Simulation summary

DFT-r2SCAN predicts that Ti₄Nb₃Pt₅B₁₅ (P3m1) has a volumetric mass density of 9.65 g/cm^3, a signed distance to the hull of all other phases (positive above) of 64 meV per atom, a cohesive energy of 6.66 eV/atom and an electronic DOS g(E_F) of 0.22 per eV per atom.
DFT-PBEsol gives OsSb₂Se (P2₁/c) a volumetric mass density of 9.10 g/cm^3, a signed distance to the hull of all other phases (positive above) of 49 meV per atom and an electronic DOS g(E_F) of 0.01 per eV per atom.
DFT-r2SCAN gives ScSF (P42/mmc) a volumetric mass density of 2.95 g/cm^3, a signed distance to the hull of all other phases (positive above) of 9 meV per atom and a cohesive energy of 5.72 eV/atom.
DFT-r2SCAN gives Rh₂NiAl (Fm-3m) a volumetric mass density of 9.39 g/cm^3, a signed distance to the hull of all other phases (positive above) of 22 meV per atom, a cohesive energy of 5.34 eV/atom and an electronic DOS g(E_F) of 0.86 per eV per atom.
DFT-r2SCAN predicts that Zr₆Si₁₁ (Amm2) has a volumetric mass density of 4.76 g/cm^3, a signed distance to the hull of all other phases (positive above) of 145 meV per atom, a cohesive energy of 5.58 eV/atom and an electronic DOS g(E_F) of 0.34 per eV per atom.
DFT-r2SCAN gives Hf₄As₈O₂₇ (P1) a volumetric mass density of 4.65 g/cm^3, a signed distance to the hull of all other phases (positive above) of 60 meV per atom and a cohesive energy of 5.24 eV/atom.
DFT-PBEsol gives HfV₂₆C₂₇ (Fm-3m) a volumetric mass density of 6.35 g/cm^3, a signed distance to the hull of all other phases (positive above) of 86 meV per atom and an electronic DOS g(E_F) of 0.55 per eV per atom.
DFT-r2SCAN gives NaBa2La(CN2)4 (P422) a volumetric mass density of 4.20 g/cm^3, a signed distance to the hull of all other phases (positive above) of 42 meV per atom and a cohesive energy of 5.71 eV/atom.